RbHgBr3 (Pm-3m) by PBEsol => mean atomic volume 33.7 Å^3/atom
MgSiO3 (C2/m), (001) in-plane biaxial strain of +2% by PBEsol => calculated minimum direct energy gap 4.312 eV [lab value: unstrained MgSiO3 (enstatite, Pbca): band gap 8.8 eV (300 K, normal-incidence specular reflectance)]
HfZr2TiN4 (Imma), Imma order with 46% unlike pairs by PBE => ρ 8.442 g/cm³, average distance from each atom to its closest neighbor 2.230 angstrom, lattice parameter a 6.365 angstrom, lattice constant b 6.380 angstrom, lattice constant c 9.007 angstrom
ReTe2, two-dimensional (2D) nanosheet by RPBE => minimum optical phonon frequency ω_min at the Γ point (imaginary modes negative) 117.9 1/cm
Sn2SO, two-dimensional (2D) nanosheet, in-plane εxx = εyy = +2% by HSE06@PBE (remark: doubtful) => IP 5.54 eV
Cs2LiGaCl6 (P4/mmm) by PET-OMat-S (machine-learned potential) => isotropic shear modulus μ (Hill approximation) 10.94 GPa, isotropic Young's modulus in the Voigt–Reuss–Hill (VRH) scheme 27.22 GPa, second-order elastic constant C11 40.72 GPa, second-order elastic constant C12 15.01 GPa, second-order elastic constant C13 10.71 GPa, second-order elastic constant C33 18.66 GPa
CaFCl (P4/nmm), (001) in-plane biaxial strain of -1.5% by LDA (remark: without LO-TO splitting) => top zone-centre optical mode 366 1/cm
MgCd4ZnTe6 (Cm), (001) in-plane biaxial strain of -0.5% by LDA => average electron effective mass 0.07 mₑ
TiTaNb2N4 (P3m1), +3% biaxial strain in the (0001) plane, other dimensions held by r2SCAN => electronic density of states near the Fermi level (within about 0.2 eV) 0.318 states/eV per atom, energy relative to the unstrained structure 44.50 meV per atom, average in-plane normal stress (+ tensile, − compressive) 21.37 GPa
NiW3 (Fm-3m) by PBE (remark: doubtful: it includes the strain energy of another functional's geometry) => formation energy 0.30 eV per atom
rock-salt InTe by PBEsol => electronic density of states near the Fermi level (within about 0.2 eV) 0.502 states/eV per atom, Fermi-surface average of vF 9.314 10⁵ m/s
Pb2SnHf3O9 (P4/mmm) by LAK (remark: doubtful) => average electron effective mass 0.30 mₑ
Ge3SSe2 (P-3m1) by MACE-MPA-0 (machine-learned potential) => minimum optical phonon frequency ω_min at the Γ point (imaginary modes negative) -55.05 1/cm
Hg2SSe (P3m1) by revPBE => mean atomic volume 29.8 Å^3/atom
InAl5P6 (Cm) by PBEsol => harmonic mean of the directional hole effective masses 0.327 mₑ
ScTi6W (P-6m2) by PBE => mean atomic volume 17.7 Å^3/atom
AgHF2 (R-3m), cell parameters taken from NaHF2 by GW (G0W0 from PBE) => calculated VBM–CBM gap 4.27 eV
Cr2OTeI2 (Pmm2) by PBEsol => net spin moment 1.02 Bohr magnetons per atom
CdIn2Se2Te2 (C2) by PBEsol+D3(BJ) => formation energy -0.37 eV per atom
Na4BN2Cl (P4/mmm) by PBEsol => mean atomic volume 25.8 Å^3/atom
marcasite-type RuAs2 (Pnnm), at 16 GPa by PBEsol => distance from ruthenium to the furthest atom in its first coordination sphere 2.416 angstrom, relative change in volume ΔV/V0 -7.614 %
Ga2AlNAs2 (P3m1), -1.5% biaxial strain in the (0001) plane by PBEsol => electronic density of states near the Fermi level (within about 0.2 eV) 0.106 states/eV per atom
MoNiCu (P3m1) by PBE => calculated VBM–CBM gap 0.00 eV
Pb2NbZrO6 (P4/mmm) by PBE => electronic density of states near the Fermi level (within about 0.2 eV) 0.376 states/eV per atom